DFT (r2SCAN) gives Ru3Rh (Pmmn) a computed E<sub>gap</sub> of 0.00 eV.

r²SCAN+U, scaled to measurement gives MgCdSe2 (P-4m2) a photoluminescence (PL) emission energy of divalent manganese from r2SCAN with a Hubbard U correction of 2.21 eV.